| compound | method | remark | binding energy of the free neutral atom to the sheet (positive if bound) [eV] |
|---|---|---|---|
| isolated N adatom on an unsupported 1T-SnSe2 monolayer | rev-vdW-DF2 | the same atoms are lower as another defect; not checked against measurements | 2.59 |
| Cl adatom on freestanding monolayer 2H-MoS2 under 4% biaxial tensile strain | HSE06 | not checked against measurements | 0.57 |